{"formula": "wurtzite zinc oxide", "sg": "P63mc, no. 186", "case": "P_{O}, net spin 0 μB at charge +3 and 1 μB at charge +2, in a metastable form at charge +3", "xc": "HISS", "remark": "the same atoms are lower as another defect; a lower electronic state was found; it has rearranged away from the named sites; one charge is never the lowest (negative U); one vibration describes it poorly; from an extrapolated curve; such values missed their lab check", "SHR in charge state +2, from the geometry of charge state +3": 67}
{"formula": "InGaZnO4 (IGZO)", "sg": "P2/m, no. 10", "case": "Si_{Ga}–N_{O} pair, with its cations ordered, on the O site with 2 Ga + 2 Zn neighbours at a mean 2.03 Å, net spin 0 μB at charge +2 and 1 μB at charge +1, in a metastable form at charge +2", "xc": "HISS", "remark": "a lower electronic state was found; one vibration describes it poorly; such values missed their lab check", "SHR in charge state +2, from the geometry of charge state +1": 33, "effective phonon energy at charge +2, +2/+1 configuration coordinate [meV]": 50, "effective phonon energy at charge +1, +2/+1 configuration coordinate [meV]": 34}
{"formula": "monoclinic zirconia", "sg": "P21/c, no. 14", "case": "N_{i}, net spin 0 μB at charge -1 and 1 μB at charge -2", "xc": "r2SCAN meta-GGA", "remark": "a lower electronic state was found; one charge is never the lowest (negative U); one vibration describes it poorly; from an extrapolated curve; such values missed their lab check", "SHR in charge state -2, from the geometry of charge state -1": 76}
{"formula": "zinc-blende gallium arsenide", "sg": "F-43m, no. 216", "case": "v_{As}–N_{As} pair, net spin 1 μB at charge 0 and 0 μB at charge -1, in a metastable form at charge 0", "xc": "HISS", "remark": "one charge is never the lowest (negative U); one vibration describes it poorly; such values missed their lab check", "SHR in charge state 0, from the geometry of charge state -1": 70, "effective phonon energy at charge 0, 0/-1 configuration coordinate [meV]": 11, "SHR in charge state -1, from the geometry of charge state 0": 44, "effective phonon energy at charge -1, 0/-1 configuration coordinate [meV]": 13, "PL FWHM (0 K, electron capture, initial charge 0) [eV]": 0.10, "PL band width W(0 K) for hole capture by the -1 state [eV]": 0.11}
{"formula": "monoclinic HfO2", "sg": "P21/c", "case": "Mg on Hf's site next to a vacancy of O, on the O site with 3 Hf neighbours at a mean 2.08 Å, net spin 0 μB at charge +2 and 1 μB at charge +1", "xc": "HISS", "remark": "one charge is never the lowest (negative U); one vibration describes it poorly; from an extrapolated curve; such values missed their lab check", "SHR in charge state +2, from the geometry of charge state +1": 43}
{"formula": "low quartz (silica)", "case": "v_{O}–F_{O} pair, net spin 0 μB at charge +1 and 1 μB at charge 0", "xc": "HISS", "remark": "one vibration describes it poorly; such values missed their lab check", "SHR in charge state +1, from the geometry of charge state 0": 43, "effective phonon energy at charge +1, +1/0 configuration coordinate [meV]": 47, "SHR in charge state 0, from the geometry of charge state +1": 63, "effective phonon energy at charge 0, +1/0 configuration coordinate [meV]": 36, "PL band width W(0 K) for hole capture by the 0 state [eV]": 0.64}
{"formula": "4H-silicon carbide", "case": "F_{i}–Mg_{Si} pair, on the hexagonal site of Si, net spin 0 μB at charge -1 and 1 μB at charge -2, in a metastable form at charge -1", "xc": "HISS", "remark": "a lower electronic state was found; one charge is never the lowest (negative U); one vibration describes it poorly; from an extrapolated curve; such values missed their lab check", "SHR in charge state -2, from the geometry of charge state -1": 120}
{"formula": "β-Si3N4", "sg": "P63/m", "case": "Ge on Si's site next to interstitial H, net spin 0 μB at charge +1 and 1 μB at charge 0", "xc": "DD-r2SCAN", "remark": "it has rearranged away from the named sites; one charge is never the lowest (negative U); one vibration describes it poorly; from an extrapolated curve; such values missed their lab check", "SHR in charge state 0, from the geometry of charge state +1": 79}
{"formula": "ordered Hf0.5Zr0.5O2", "sg": "Pc, no. 7", "case": "N_{O}, on the O site with 1 Hf + 2 Zr neighbours at a mean 2.11 Å, net spin 0 μB at charge +3 and 1 μB at charge +2, in a metastable form at charge +2", "xc": "r2SCAN meta-GGA", "remark": "it has rearranged away from the named sites; one vibration describes it poorly; from an extrapolated curve; such values missed their lab check", "SHR in charge state +3, from the geometry of charge state +2": 27}
{"formula": "diamond cubic silicon", "case": "N_{Si}–Al_{Si} pair, net spin 0 μB at charge 0 and 1 μB at charge -1", "xc": "HISS", "remark": "one vibration describes it poorly; such values missed their lab check", "SHR in charge state 0, from the geometry of charge state -1": 17, "effective phonon energy at charge 0, 0/-1 configuration coordinate [meV]": 45, "SHR in charge state -1, from the geometry of charge state 0": 17, "effective phonon energy at charge -1, 0/-1 configuration coordinate [meV]": 22, "PL band width W(0 K) for hole capture by the -1 state [eV]": 0.09}
{"formula": "alpha-quartz GeO2", "sg": "P3121", "case": "vacancy of Ge, net spin 1 μB at charge -1 and 0 μB at charge -2, in a metastable form at charge -1", "xc": "HISS", "remark": "one charge is never the lowest (negative U); one vibration describes it poorly; such values missed their lab check", "SHR in charge state -1, from the geometry of charge state -2": 98, "effective phonon energy at charge -1, -1/-2 configuration coordinate [meV]": 22, "SHR in charge state -2, from the geometry of charge state -1": 35, "effective phonon energy at charge -2, -1/-2 configuration coordinate [meV]": 49, "PL FWHM (0 K, electron capture, initial charge -1) [eV]": 0.42}
{"formula": "bixbyite In2O3", "sg": "Ia-3", "case": "As on O's site, net spin 0 μB at charge +3 and 1 μB at charge +2, in a metastable form at charge +3", "xc": "r2SCAN meta-GGA", "remark": "it has rearranged away from the named sites; a lower electronic state was found; one charge is never the lowest (negative U); one vibration describes it poorly; from an extrapolated curve; such values missed their lab check", "SHR in charge state +2, from the geometry of charge state +3": 42}
{"formula": "alpha-alumina", "case": "Te_{O}, net spin 0 μB at charge 0 and 1 μB at charge -1", "xc": "HSE06 hybrid DFT", "remark": "one charge is never the lowest (negative U); one vibration describes it poorly; from an extrapolated curve; such values missed their lab check", "SHR in charge state -1, from the geometry of charge state 0": 80}
{"formula": "β-gallium oxide", "sg": "C2/m, no. 12", "case": "Se_{O}, on the O site with 3 Ga neighbours at a mean 1.91 Å, net spin 0 μB at charge +2 and 1 μB at charge +1", "xc": "r2SCAN meta-GGA", "remark": "a lower electronic state was found; one charge is never the lowest (negative U); one vibration describes it poorly; such values missed their lab check", "SHR in charge state +2, from the geometry of charge state +1": 30, "effective phonon energy at charge +2, +2/+1 configuration coordinate [meV]": 49, "effective phonon energy at charge +1, +2/+1 configuration coordinate [meV]": 31}
{"formula": "hexagonal lanthanum oxide", "sg": "P-3m1, no. 164", "case": "Co_{La}, net spin 3 μB at charge -1 and 2 μB at charge -2, in a metastable form at charge -2", "xc": "HISS", "remark": "it has rearranged away from the named sites; one vibration describes it poorly; such values missed their lab check", "SHR in charge state -1, from the geometry of charge state -2": 47, "effective phonon energy at charge -1, -1/-2 configuration coordinate [meV]": 35, "effective phonon energy at charge -2, -1/-2 configuration coordinate [meV]": 18}
{"formula": "ZrSiO4 (zirconium silicate)", "sg": "I41/amd, no. 141", "case": "N_{O}, net spin 0 μB at charge +1 and 1 μB at charge 0", "xc": "HISS", "remark": "one charge is never the lowest (negative U); the same atoms are lower as another defect; a lower electronic state was found; one vibration describes it poorly; such values missed their lab check", "SHR in charge state +1, from the geometry of charge state 0": 29, "effective phonon energy at charge +1, +1/0 configuration coordinate [meV]": 84, "SHR in charge state 0, from the geometry of charge state +1": 130, "effective phonon energy at charge 0, +1/0 configuration coordinate [meV]": 39}
{"formula": "zinc-blende ZnTe", "case": "Cl_{Te}, net spin 1 μB at charge 0 and 0 μB at charge -1", "xc": "r2SCAN meta-GGA", "remark": "one charge is never the lowest (negative U); one vibration describes it poorly; such values missed their lab check", "SHR in charge state 0, from the geometry of charge state -1": 44, "effective phonon energy at charge 0, 0/-1 configuration coordinate [meV]": 11, "effective phonon energy at charge -1, 0/-1 configuration coordinate [meV]": 21, "PL band width W(0 K) for hole capture by the -1 state [eV]": 0.13}
{"formula": "cuprite cuprous oxide", "case": "Zn_{Cu}, net spin 0 μB at charge +1 and 1 μB at charge 0", "xc": "r2SCAN meta-GGA", "remark": "one vibration describes it poorly; such values missed their lab check", "SHR in charge state +1, from the geometry of charge state 0": 19, "effective phonon energy at charge +1, +1/0 configuration coordinate [meV]": 6, "SHR in charge state 0, from the geometry of charge state +1": 10, "effective phonon energy at charge 0, +1/0 configuration coordinate [meV]": 10, "PL band width W(0 K) for hole capture by the 0 state [eV]": 0.13}